Relaxed structures from a DFT study of P on W's site in free-standing monolayer 2H-WSe2

They can include metastable forms and reference structures, such as a clean host or a free molecule. Learned potentials proposed many of the starting structures, and made any amorphous part.

A slab (PSe72W35, charge +2, net moment 1 μB), relaxed in r2SCAN+rVV10:
108
Lattice="19.7951 0 0 -9.8975 17.143 0 0 0 19" pbc="T T F"
Se 3.361 1.94 7.696
Se -0.045 2.068 7.667
Se -8.13 16.07 7.667
Se 6.634 1.912 7.787
Se 9.911 1.906 7.819
Se 14.836 4.748 7.826
Se -1.669 4.838 7.751
Se 1.674 4.813 7.753
Se 4.973 4.789 7.787
Se 8.263 4.77 7.809
Se 11.549 4.758 7.829
Se -3.308 7.63 7.809
Se 0.007 7.646 7.8
Se 3.312 7.64 7.804
Se 6.606 7.629 7.82
Se 9.895 7.623 7.829
Se 13.192 7.616 7.813
Se -4.943 10.463 7.809
Se -1.639 10.482 7.805
Se 1.657 10.488 7.823
Se 4.95 10.484 7.85
Se 11.53 10.473 7.825
Se -6.543 13.278 7.751
Se -3.272 13.326 7.8
Se 0.014 13.334 7.823
Se -4.893 16.186 7.754
Se -1.625 16.191 7.804
Se 1.657 16.188 7.85
Se 16.48 1.837 7.888
Se 13.196 1.892 7.852
Se 8.236 10.481 7.852
Se 3.307 13.338 7.875
Se 6.57 13.345 7.881
Se 9.831 13.352 7.887
Se 4.945 16.161 7.881
Se 8.376 16.264 8.256
P 0.69 0.398 9.169
W 3.351 0.038 9.374
W 1.709 2.884 9.374
W 4.965 2.866 9.432
W -1.684 2.977 9.435
W 0.001 5.718 9.442
W -8.162 14.196 9.435
W -4.945 14.284 9.442
W 6.61 0.002 9.454
W 9.89 0.008 9.493
W 8.257 2.866 9.475
W 11.543 2.854 9.502
W 14.839 2.858 9.514
W -3.296 5.721 9.473
W 3.306 5.724 9.454
W 6.61 5.717 9.476
W 9.898 5.714 9.489
W 13.198 5.721 9.49
W -1.651 8.581 9.472
W 1.658 8.574 9.477
W 4.952 8.561 9.494
W 8.244 8.568 9.502
W 11.554 8.568 9.49
W 14.841 8.568 9.479
W -6.591 11.427 9.473
W -3.291 11.423 9.472
W -0.001 11.428 9.489
W 3.288 11.414 9.517
W 6.589 11.421 9.537
W 9.895 11.421 9.514
W -1.643 14.291 9.477
W 1.631 14.284 9.516
W 3.289 17.139 9.537
W 8.14 14.208 9.638
W 4.942 14.282 9.573
W 6.477 17.088 9.64
Se -0.067 1.868 10.954
Se -8.316 16.151 10.953
Se 3.301 1.906 11.083
Se 6.592 1.909 11.121
Se 1.652 4.734 11.096
Se -1.636 4.812 11.146
Se 4.949 4.754 11.121
Se -3.298 7.626 11.141
Se 0.004 7.613 11.127
Se 3.295 7.602 11.147
Se -4.942 10.474 11.141
Se -1.653 10.474 11.15
Se -6.549 13.32 11.146
Se -3.302 13.34 11.127
Se -4.971 16.207 11.095
Se -1.667 16.195 11.146
Se 9.883 1.912 11.162
Se 13.182 1.92 11.185
Se 16.516 1.937 11.177
Se 8.247 4.761 11.152
Se 11.546 4.769 11.159
Se 14.85 4.781 11.158
Se 6.597 7.603 11.162
Se 9.903 7.614 11.16
Se 13.202 7.622 11.159
Se 4.93 10.442 11.182
Se 1.632 10.459 11.166
Se 8.254 10.455 11.185
Se 11.565 10.469 11.158
Se -0.024 13.327 11.166
Se 3.256 13.309 11.197
Se 9.936 13.333 11.176
Se 1.611 16.192 11.181
Se 6.519 13.253 11.284
Se 8.073 16.089 11.333
Se 4.839 16.161 11.285

A slab (PSe72W35, charge +2, net moment 3 μB), relaxed in r2SCAN+rVV10:
108
Lattice="19.7951 0 0 -9.8975 17.143 0 0 0 19" pbc="T T F"
Se 3.355 1.936 7.711
Se -0.037 2.052 7.696
Se -8.139 16.083 7.696
Se 6.634 1.914 7.79
Se 9.914 1.905 7.818
Se 13.193 1.89 7.841
Se -1.666 4.834 7.761
Se 1.677 4.813 7.757
Se 4.975 4.787 7.79
Se 8.261 4.769 7.803
Se 11.551 4.762 7.823
Se 14.843 4.751 7.818
Se -3.303 7.636 7.804
Se 0.011 7.643 7.799
Se 3.311 7.639 7.801
Se 6.607 7.632 7.818
Se 9.9 7.621 7.823
Se 13.193 7.616 7.81
Se -4.936 10.463 7.804
Se -1.64 10.481 7.802
Se 1.658 10.488 7.821
Se 4.954 10.484 7.839
Se 8.234 10.479 7.841
Se 11.537 10.477 7.818
Se -6.543 13.282 7.761
Se -3.272 13.33 7.799
Se 0.015 13.333 7.821
Se -4.89 16.188 7.757
Se -1.625 16.19 7.801
Se 1.66 16.19 7.839
Se 16.477 1.854 7.865
Se 3.305 13.336 7.864
Se 6.577 13.349 7.869
Se 9.845 13.341 7.865
Se 4.952 16.163 7.869
Se 8.397 16.276 8.273
P 0.712 0.41 9.234
W 3.366 0.028 9.391
W 1.709 2.9 9.391
W 4.963 2.865 9.438
W -1.685 2.958 9.436
W 0.008 5.721 9.446
W -8.177 14.204 9.436
W -4.938 14.288 9.446
W 6.616 0.004 9.456
W 9.891 0.002 9.49
W 8.262 2.868 9.474
W 11.547 2.86 9.495
W 14.835 2.858 9.504
W -3.299 5.734 9.47
W 3.312 5.726 9.455
W 6.615 5.72 9.474
W 9.894 5.712 9.486
W 13.205 5.719 9.484
W -1.645 8.58 9.47
W 1.66 8.576 9.476
W 4.948 8.564 9.49
W 8.252 8.569 9.495
W 11.556 8.575 9.484
W 14.843 8.569 9.476
W -6.58 11.418 9.47
W -3.289 11.427 9.47
W -0.004 11.425 9.485
W 3.296 11.417 9.508
W 6.587 11.427 9.524
W 9.893 11.417 9.504
W -1.64 14.291 9.476
W 1.638 14.287 9.508
W 3.293 17.133 9.524
W 8.169 14.201 9.614
W 4.939 14.279 9.56
W 6.486 17.116 9.613
Se -0.055 1.881 10.978
Se -8.295 16.154 10.978
Se 3.308 1.909 11.094
Se 6.598 1.911 11.121
Se 1.658 4.748 11.107
Se -1.638 4.809 11.138
Se 4.955 4.757 11.122
Se -3.296 7.631 11.141
Se 0.008 7.615 11.128
Se 3.296 7.606 11.146
Se -4.936 10.472 11.141
Se -1.653 10.473 11.148
Se -6.551 13.318 11.138
Se -3.298 13.341 11.128
Se -4.956 16.204 11.107
Se -1.662 16.194 11.146
Se 9.891 1.91 11.156
Se 13.184 1.915 11.175
Se 16.507 1.947 11.17
Se 8.248 4.761 11.152
Se 11.549 4.772 11.154
Se 14.853 4.778 11.153
Se 6.6 7.61 11.155
Se 9.908 7.615 11.154
Se 13.202 7.621 11.153
Se 4.936 10.447 11.175
Se 1.636 10.464 11.16
Se 8.251 10.459 11.175
Se 11.565 10.473 11.153
Se -0.016 13.327 11.159
Se 3.261 13.311 11.189
Se 9.94 13.321 11.17
Se 1.619 16.192 11.175
Se 6.531 13.269 11.266
Se 8.076 16.091 11.304
Se 4.86 16.163 11.266

A slab (PSe72W35, net moment 1 μB), relaxed in r2SCAN+rVV10:
108
Lattice="19.7951 0 0 -9.8975 17.143 0 0 0 19" pbc="T T F"
Se 3.342 1.93 7.691
Se -0.044 2.086 7.666
Se -1.669 4.848 7.733
Se 1.671 4.825 7.734
Se -6.542 13.27 7.727
Se -8.146 16.07 7.661
Se -4.904 16.181 7.729
Se 6.624 1.909 7.766
Se 9.911 1.903 7.794
Se 13.205 1.89 7.82
Se 14.846 4.745 7.802
Se 4.967 4.785 7.765
Se 8.26 4.766 7.786
Se 11.553 4.755 7.8
Se -3.305 7.633 7.782
Se 3.311 7.643 7.781
Se 6.605 7.629 7.796
Se 9.896 7.618 7.797
Se 13.196 7.611 7.79
Se 0.008 7.651 7.776
Se -4.934 10.457 7.774
Se -1.639 10.481 7.781
Se 1.656 10.49 7.797
Se 4.945 10.481 7.813
Se 8.234 10.478 7.817
Se 11.54 10.468 7.79
Se -3.274 13.323 7.771
Se 0.013 13.333 7.795
Se 3.303 13.334 7.836
Se 9.838 13.339 7.825
Se -1.632 16.189 7.778
Se 1.654 16.184 7.814
Se 16.497 1.831 7.87
Se 6.567 13.33 7.855
Se 4.957 16.166 7.859
Se 8.396 16.246 8.201
P 0.658 0.409 9.198
W 3.342 0.013 9.358
W 1.696 2.913 9.364
W 4.957 2.865 9.41
W 8.254 2.859 9.447
W -1.677 2.991 9.418
W 0.003 5.733 9.423
W 3.307 5.73 9.431
W 6.606 5.716 9.449
W -1.65 8.582 9.447
W -6.574 11.41 9.438
W -3.293 11.421 9.442
W -8.175 14.199 9.396
W -4.941 14.278 9.413
W -1.645 14.286 9.447
W -3.296 17.139 9.428
W 9.889 0 9.461
W 11.548 2.853 9.47
W 14.847 2.853 9.486
W -3.295 5.735 9.45
W 9.901 5.713 9.46
W 13.202 5.714 9.461
W -4.948 8.571 9.451
W 1.657 8.58 9.452
W 4.948 8.568 9.465
W 8.25 8.566 9.469
W 11.551 8.565 9.457
W -0.002 11.429 9.46
W 3.291 11.418 9.484
W 6.578 11.411 9.497
W 9.899 11.422 9.467
W 1.635 14.281 9.483
W 4.925 14.274 9.535
W 3.281 17.132 9.496
W 8.183 14.221 9.563
W 6.522 17.078 9.614
Se -8.342 16.137 10.924
Se -0.049 1.909 10.951
Se 3.293 1.899 11.056
Se 6.587 1.904 11.092
Se 9.887 1.906 11.126
Se 13.189 1.91 11.148
Se 16.526 1.932 11.145
Se -1.637 4.824 11.125
Se 1.654 4.756 11.08
Se 4.947 4.754 11.095
Se 8.247 4.758 11.118
Se 11.549 4.764 11.128
Se 14.854 4.775 11.129
Se -3.298 7.632 11.117
Se 0.005 7.624 11.104
Se 3.296 7.61 11.119
Se 6.6 7.608 11.127
Se 9.905 7.614 11.127
Se 13.201 7.619 11.123
Se -4.938 10.471 11.114
Se -1.654 10.477 11.119
Se 1.634 10.466 11.134
Se 8.258 10.463 11.142
Se 11.564 10.471 11.116
Se -6.556 13.312 11.1
Se -3.304 13.337 11.097
Se -0.021 13.328 11.133
Se 9.932 13.329 11.122
Se -4.976 16.194 11.073
Se -1.669 16.192 11.113
Se 1.614 16.188 11.146
Se 4.933 10.449 11.152
Se 3.259 13.31 11.166
Se 6.548 13.278 11.215
Se 4.851 16.161 11.229
Se 8.071 16.094 11.339

A slab (PSe72W35, net moment 1 μB), relaxed in r2SCAN+rVV10:
108
Lattice="19.7951 0 0 -9.8975 17.143 0 0 0 19" pbc="T T F"
Se -6.556 13.285 7.731
Se 6.565 13.294 7.728
Se 9.899 13.282 7.688
Se -8.071 16.141 7.664
Se -4.862 16.163 7.728
Se 4.863 16.167 7.722
Se 8.087 16.155 7.66
Se 6.588 1.911 7.798
Se 9.894 1.908 7.787
Se 13.197 1.912 7.789
Se 16.54 1.947 7.832
Se -1.635 4.789 7.848
Se 4.935 4.761 7.816
Se 8.241 4.759 7.797
Se 11.549 4.76 7.795
Se 14.856 4.769 7.812
Se -3.293 7.619 7.809
Se 0 7.615 7.832
Se 3.292 7.618 7.81
Se 6.591 7.606 7.791
Se 9.897 7.604 7.783
Se 13.203 7.606 7.792
Se 8.239 10.449 7.763
Se 11.558 10.447 7.763
Se -4.934 10.454 7.777
Se -1.641 10.463 7.793
Se 1.643 10.463 7.792
Se 4.938 10.459 7.775
Se -3.275 13.31 7.772
Se 0 13.319 7.778
Se 3.277 13.312 7.769
Se -1.632 16.186 7.778
Se 1.627 16.185 7.773
Se 3.239 1.938 7.861
Se 1.628 4.773 7.854
Se -0.015 1.756 8.189
P 9.913 16.372 9.196
W 8.248 8.563 9.445
W 11.546 8.562 9.445
W -6.588 11.414 9.428
W -3.295 11.417 9.448
W 3.297 11.421 9.446
W 6.592 11.422 9.426
W 9.899 11.416 9.407
W 8.236 14.235 9.356
W 11.568 14.221 9.36
W -4.932 14.273 9.419
W -1.639 14.279 9.444
W 1.641 14.281 9.441
W 4.936 14.279 9.412
W -6.469 17.097 9.412
W -3.279 17.127 9.445
W 0 17.141 9.448
W 3.274 17.129 9.437
W 6.481 17.11 9.396
W 4.947 2.856 9.479
W 8.248 2.851 9.458
W 11.543 2.853 9.454
W 14.843 2.856 9.466
W -3.304 5.738 9.492
W 0.001 5.739 9.53
W 3.301 5.735 9.493
W 6.596 5.713 9.467
W 9.896 5.71 9.457
W 13.194 5.713 9.465
W -1.654 8.583 9.48
W 1.654 8.584 9.479
W 4.953 8.576 9.459
W 14.843 8.573 9.461
W 0.001 11.428 9.457
W -1.659 2.952 9.566
W 1.637 2.956 9.6
Se -8.222 16.242 10.943
Se 8.241 16.283 10.925
Se 3.307 1.864 11.135
Se 6.607 1.89 11.124
Se 9.898 1.899 11.12
Se 13.187 1.891 11.115
Se 16.483 1.872 11.119
Se 4.958 4.761 11.144
Se 8.251 4.757 11.125
Se 11.542 4.756 11.124
Se 14.833 4.758 11.139
Se -3.314 7.645 11.146
Se 3.315 7.648 11.144
Se 6.606 7.624 11.124
Se 9.896 7.619 11.116
Se 13.188 7.622 11.124
Se -4.955 10.483 11.115
Se -1.651 10.492 11.131
Se 1.655 10.494 11.13
Se 4.959 10.488 11.112
Se 8.254 10.483 11.09
Se 11.542 10.48 11.091
Se -6.607 13.335 11.075
Se -3.298 13.326 11.101
Se 0.003 13.334 11.117
Se 3.303 13.331 11.096
Se 6.613 13.349 11.07
Se 9.897 13.34 11.054
Se -4.899 16.148 11.119
Se -1.637 16.181 11.114
Se 1.64 16.182 11.111
Se 4.906 16.158 11.103
Se -1.672 4.838 11.213
Se 1.673 4.856 11.222
Se 0 7.664 11.162
Se 0.005 2.112 11.34

A slab (PSe72W35, net moment 3 μB), relaxed in r2SCAN+rVV10:
108
Lattice="19.7951 0 0 -9.8975 17.143 0 0 0 19" pbc="T T F"
Se -8.125 16.137 7.742
Se 8.126 16.137 7.742
Se 8.241 10.448 7.84
Se 11.555 10.448 7.84
Se -4.939 10.46 7.845
Se 4.939 10.46 7.845
Se -6.571 13.291 7.819
Se -3.285 13.32 7.846
Se 0 13.33 7.847
Se 3.286 13.319 7.845
Se 6.572 13.291 7.818
Se 9.899 13.282 7.789
Se -4.9 16.166 7.806
Se 4.9 16.167 7.806
Se 3.262 1.93 7.894
Se 6.59 1.907 7.859
Se 9.898 1.903 7.853
Se 13.205 1.907 7.859
Se 16.533 1.93 7.894
Se -1.639 4.795 7.878
Se 1.64 4.796 7.878
Se 4.942 4.765 7.867
Se 8.245 4.755 7.861
Se 11.55 4.755 7.861
Se 14.854 4.765 7.867
Se -3.296 7.624 7.864
Se 0 7.631 7.874
Se 3.297 7.625 7.865
Se 6.595 7.607 7.856
Se 9.898 7.602 7.851
Se 13.2 7.607 7.856
Se -1.645 10.475 7.855
Se 1.645 10.475 7.855
Se -1.641 16.189 7.851
Se 1.642 16.189 7.851
Se 0 1.923 8.009
P 9.898 16.378 9.31
W 9.898 0 9.518
W 8.249 2.848 9.522
W 11.546 2.848 9.522
W 4.948 2.862 9.532
W 14.847 2.862 9.532
W -3.303 5.736 9.541
W 3.303 5.736 9.541
W 6.597 5.71 9.527
W 9.898 5.707 9.523
W 13.199 5.71 9.527
W -1.653 8.586 9.532
W 1.653 8.586 9.532
W 4.952 8.573 9.523
W 8.25 8.557 9.516
W 11.546 8.557 9.516
W 14.843 8.572 9.523
W -6.589 11.41 9.504
W -3.298 11.421 9.516
W 0 11.434 9.521
W 3.299 11.421 9.515
W 6.59 11.41 9.503
W 9.898 11.407 9.492
W 8.236 14.228 9.458
W 11.561 14.229 9.459
W -4.945 14.277 9.498
W -1.644 14.282 9.514
W 1.644 14.282 9.514
W 4.945 14.277 9.497
W -6.502 17.116 9.489
W -3.299 17.129 9.514
W 3.299 17.129 9.514
W 6.502 17.117 9.489
W -1.648 2.951 9.588
W 1.647 2.952 9.588
W 0 5.745 9.555
Se 9.898 13.324 11.147
Se -8.22 16.205 11.099
Se 8.219 16.204 11.1
Se 3.294 1.886 11.181
Se 6.599 1.893 11.186
Se 9.898 1.898 11.189
Se 13.196 1.893 11.185
Se 16.501 1.886 11.181
Se -1.664 4.838 11.243
Se 1.664 4.838 11.243
Se 4.954 4.764 11.2
Se 8.249 4.753 11.188
Se 11.546 4.753 11.188
Se 14.842 4.764 11.199
Se -3.308 7.641 11.199
Se 3.308 7.642 11.2
Se 6.603 7.617 11.188
Se 9.898 7.611 11.186
Se 13.193 7.617 11.188
Se 0 7.656 11.207
Se -4.951 10.477 11.184
Se -1.651 10.49 11.191
Se 1.651 10.49 11.191
Se 4.951 10.477 11.184
Se 8.25 10.47 11.169
Se 11.545 10.47 11.169
Se -6.605 13.325 11.158
Se -3.301 13.329 11.173
Se 0 13.336 11.186
Se 3.301 13.329 11.173
Se 6.605 13.325 11.156
Se -4.926 16.16 11.194
Se -1.647 16.186 11.18
Se 1.647 16.186 11.18
Se 4.926 16.16 11.193
Se 0 2.038 11.258

A slab (PSe72W35, net moment 1 μB), relaxed in r2SCAN+rVV10:
108
Lattice="19.7951 0 0 -9.8975 17.143 0 0 0 19" pbc="T T F"
Se -8.058 16.081 7.659
Se -6.529 13.266 7.786
Se -3.254 13.307 7.842
Se -4.857 16.164 7.786
Se 3.277 1.926 7.878
Se 6.608 1.912 7.862
Se 9.911 1.906 7.879
Se 13.21 1.903 7.91
Se 16.508 1.898 7.946
Se -1.641 4.743 7.929
Se 1.647 4.817 7.891
Se 4.947 4.773 7.884
Se 8.251 4.764 7.879
Se 11.553 4.758 7.886
Se 14.854 4.751 7.91
Se -3.289 7.603 7.888
Se 0.002 7.617 7.904
Se 3.303 7.629 7.89
Se 6.599 7.618 7.883
Se 9.897 7.615 7.879
Se 13.202 7.607 7.879
Se -4.926 10.445 7.858
Se -1.63 10.461 7.872
Se 1.657 10.472 7.886
Se 4.942 10.468 7.89
Se 8.237 10.472 7.883
Se 11.546 10.464 7.862
Se 0.023 13.324 7.872
Se 3.302 13.333 7.904
Se 6.549 13.308 7.891
Se 9.867 13.341 7.878
Se -1.612 16.186 7.858
Se 1.668 16.189 7.888
Se 4.969 16.192 7.929
Se 0.079 1.876 8.069
Se 8.311 16.137 8.069
W -8.154 14.234 9.421
W -6.507 17.087 9.421
W 4.954 2.854 9.531
W 8.253 2.854 9.537
W 6.601 5.714 9.547
W 9.9 5.713 9.546
W -4.942 8.562 9.542
W 8.249 8.568 9.547
W 11.552 8.568 9.536
W -6.574 11.41 9.511
W -3.284 11.415 9.524
W 0.006 11.425 9.545
W 9.902 11.425 9.531
W -4.92 14.269 9.473
W -1.63 14.279 9.524
W -3.271 17.13 9.512
W 0.011 17.141 9.542
W 16.444 0.012 9.643
W 11.546 2.859 9.556
W 14.842 2.86 9.593
W 18.109 2.896 9.643
W 1.681 2.981 9.599
W -3.298 5.722 9.574
W 0.006 5.728 9.587
W 3.304 5.737 9.562
W 13.195 5.714 9.556
W -1.65 8.575 9.555
W 1.656 8.579 9.561
W 4.953 8.569 9.555
W 3.296 11.419 9.56
W 6.581 11.413 9.562
W 8.156 14.197 9.598
W 1.646 14.284 9.555
W 4.94 14.274 9.587
W 3.293 17.137 9.574
P 19.138 0.379 9.809
Se -8.367 16.259 10.817
Se 3.311 1.836 11.156
Se 6.601 1.889 11.189
Se 9.89 1.902 11.211
Se 13.174 1.906 11.238
Se 4.958 4.75 11.21
Se 8.25 4.755 11.207
Se 11.541 4.765 11.219
Se 14.833 4.78 11.238
Se -3.303 7.635 11.226
Se -0.002 7.646 11.232
Se 3.311 7.635 11.227
Se 6.607 7.614 11.216
Se 9.904 7.62 11.207
Se 13.195 7.627 11.21
Se -4.939 10.477 11.193
Se -1.65 10.485 11.21
Se 1.644 10.479 11.225
Se 4.941 10.458 11.227
Se 8.263 10.474 11.21
Se 11.562 10.481 11.189
Se -6.565 13.334 11.154
Se -3.295 13.331 11.172
Se -0.008 13.329 11.21
Se 3.275 13.321 11.232
Se 9.962 13.357 11.156
Se -4.933 16.161 11.154
Se -1.646 16.181 11.193
Se 1.634 16.186 11.226
Se 16.457 1.927 11.313
Se 0.053 2.068 11.341
Se -1.663 4.812 11.272
Se 1.676 4.846 11.278
Se 6.539 13.268 11.278
Se 8.133 16.063 11.341
Se 4.898 16.177 11.272

A slab (PSe72W35, charge +1), relaxed in r2SCAN+rVV10:
108
Lattice="19.7951 0 0 -9.8975 17.143 0 0 0 19" pbc="T T F"
Se 3.352 1.936 7.686
Se -0.049 2.099 7.663
Se 1.674 4.827 7.744
Se -1.669 4.858 7.734
Se -6.541 13.272 7.727
Se -8.145 16.072 7.654
Se -4.905 16.185 7.739
Se 6.628 1.91 7.774
Se 9.912 1.905 7.803
Se 13.21 1.893 7.834
Se 14.846 4.74 7.815
Se 4.971 4.788 7.774
Se 8.262 4.767 7.795
Se 11.554 4.754 7.813
Se -3.306 7.632 7.795
Se 3.313 7.644 7.789
Se 6.605 7.627 7.805
Se 9.896 7.616 7.807
Se 13.196 7.609 7.797
Se 0.009 7.654 7.785
Se -4.937 10.459 7.784
Se -1.639 10.483 7.788
Se 1.657 10.49 7.807
Se 4.946 10.479 7.827
Se 8.234 10.475 7.826
Se 11.539 10.464 7.796
Se -3.273 13.325 7.779
Se 0.012 13.334 7.804
Se 9.836 13.341 7.836
Se -1.632 16.191 7.786
Se 1.654 16.187 7.829
Se 16.516 1.821 7.907
Se 3.302 13.334 7.851
Se 6.552 13.32 7.857
Se 4.952 16.162 7.863
Se 8.359 16.219 8.184
P 0.65 0.4 9.163
W 3.332 0.03 9.357
W 6.602 -0.001 9.438
W 1.707 2.9 9.363
W 4.958 2.865 9.418
W -1.658 3.017 9.433
W -0.002 5.734 9.432
W 3.309 5.732 9.441
W -6.583 11.416 9.444
W -8.166 14.203 9.403
W -4.946 14.277 9.42
W 9.886 0.005 9.472
W 8.256 2.862 9.459
W 11.549 2.851 9.483
W 14.849 2.852 9.505
W -3.294 5.728 9.462
W 6.608 5.715 9.46
W 9.901 5.712 9.471
W 13.204 5.714 9.474
W -1.65 8.585 9.457
W 1.659 8.58 9.462
W 4.951 8.564 9.478
W 8.248 8.565 9.48
W 11.553 8.564 9.466
W 14.843 8.571 9.46
W -3.293 11.423 9.451
W -0.003 11.43 9.471
W 3.29 11.415 9.496
W 6.583 11.412 9.511
W 9.901 11.418 9.474
W -1.646 14.29 9.457
W 1.632 14.281 9.495
W 4.93 14.279 9.549
W 3.287 17.135 9.511
W 8.16 14.202 9.564
W 6.5 17.043 9.643
Se -0.056 1.913 10.947
Se -8.361 16.137 10.922
Se 3.293 1.9 11.066
Se 6.588 1.906 11.103
Se 9.886 1.907 11.141
Se -1.635 4.839 11.146
Se 1.655 4.75 11.083
Se 4.948 4.753 11.106
Se 8.248 4.758 11.132
Se 11.549 4.764 11.14
Se 14.854 4.775 11.145
Se -3.3 7.634 11.125
Se 0.006 7.626 11.114
Se 3.297 7.609 11.132
Se 6.601 7.605 11.141
Se 9.905 7.614 11.138
Se 13.201 7.621 11.136
Se -4.942 10.475 11.12
Se -1.655 10.479 11.131
Se 1.633 10.465 11.147
Se 11.564 10.47 11.127
Se -6.557 13.313 11.112
Se -3.306 13.339 11.106
Se -0.024 13.329 11.145
Se 9.927 13.333 11.126
Se -4.985 16.199 11.073
Se -1.672 16.193 11.126
Se 13.189 1.912 11.165
Se 16.541 1.923 11.157
Se 4.933 10.446 11.163
Se 8.262 10.461 11.155
Se 3.257 13.308 11.177
Se 6.543 13.274 11.236
Se 1.61 16.19 11.157
Se 8.056 16.084 11.346
Se 4.828 16.153 11.259

A slab (PSe72W35, charge +1, net moment 2 μB), relaxed in r2SCAN+rVV10:
108
Lattice="19.7951 0 0 -9.8975 17.143 0 0 0 19" pbc="T T F"
Se 3.355 1.936 7.697
Se -0.04 2.06 7.667
Se -1.671 4.832 7.75
Se 1.673 4.814 7.743
Se -8.133 16.076 7.669
Se -4.891 16.183 7.745
Se 6.634 1.911 7.779
Se 9.914 1.904 7.815
Se 13.196 1.889 7.845
Se 14.838 4.749 7.82
Se 4.973 4.788 7.778
Se 8.263 4.769 7.803
Se 11.551 4.757 7.821
Se -3.307 7.632 7.8
Se 0.007 7.645 7.793
Se 3.312 7.641 7.797
Se 6.607 7.632 7.814
Se 9.897 7.622 7.821
Se 13.193 7.615 7.81
Se -4.941 10.462 7.801
Se -1.639 10.482 7.8
Se 1.658 10.489 7.818
Se 4.95 10.487 7.841
Se 8.235 10.481 7.845
Se 11.533 10.473 7.82
Se -6.548 13.279 7.751
Se -3.273 13.325 7.794
Se 0.016 13.334 7.819
Se -1.623 16.189 7.798
Se 1.66 16.186 7.842
Se 16.472 1.843 7.871
Se 3.308 13.338 7.866
Se 9.833 13.341 7.871
Se 6.581 13.351 7.887
Se 4.956 16.165 7.886
Se 8.405 16.28 8.265
P 0.698 0.402 9.191
W 3.359 0.026 9.371
W 6.609 0 9.445
W 1.703 2.896 9.37
W 4.966 2.866 9.423
W -1.691 2.961 9.426
W 0.005 5.718 9.434
W 3.306 5.722 9.444
W -8.178 14.196 9.427
W -4.943 14.286 9.436
W 9.893 0.003 9.486
W 8.257 2.863 9.467
W 11.545 2.857 9.495
W 14.838 2.858 9.507
W -3.296 5.729 9.466
W 6.609 5.717 9.466
W 9.9 5.714 9.482
W 13.198 5.719 9.483
W -1.65 8.578 9.464
W 1.657 8.575 9.469
W 4.95 8.565 9.485
W 8.248 8.568 9.495
W 11.553 8.568 9.483
W 14.844 8.569 9.472
W -6.584 11.422 9.467
W -3.293 11.423 9.465
W -0.001 11.427 9.482
W 3.292 11.418 9.51
W 6.585 11.417 9.53
W 9.894 11.418 9.507
W -1.642 14.289 9.47
W 1.637 14.283 9.51
W 3.284 17.136 9.53
W 8.173 14.22 9.63
W 4.934 14.276 9.567
W 6.505 17.109 9.63
Se -0.059 1.867 10.952
Se -8.31 16.157 10.953
Se 3.302 1.906 11.071
Se 6.591 1.908 11.111
Se 1.653 4.739 11.091
Se -1.635 4.805 11.132
Se 4.949 4.753 11.11
Se 8.247 4.76 11.141
Se 14.851 4.781 11.149
Se -3.296 7.627 11.135
Se 0.005 7.611 11.118
Se 3.295 7.602 11.135
Se 13.202 7.621 11.149
Se -4.94 10.473 11.136
Se -1.654 10.473 11.14
Se 11.567 10.469 11.149
Se -6.554 13.323 11.133
Se -3.303 13.339 11.119
Se -4.966 16.204 11.092
Se -1.666 16.194 11.136
Se 9.886 1.91 11.151
Se 13.183 1.918 11.177
Se 16.51 1.948 11.171
Se 11.547 4.768 11.152
Se 6.597 7.605 11.15
Se 9.904 7.614 11.152
Se 4.931 10.444 11.176
Se 1.633 10.46 11.156
Se 8.252 10.455 11.177
Se -0.021 13.326 11.157
Se 3.258 13.309 11.194
Se 9.942 13.321 11.172
Se 1.614 16.19 11.176
Se 6.531 13.261 11.264
Se 8.091 16.098 11.333
Se 4.854 16.167 11.265
